Calculated properties

ZrNiGeAs (P4/nmm) by r²SCAN -> logarithmic derivative of the magnetic moment with respect to volume -0.47, modulus of hydrostatic compression 139 GPa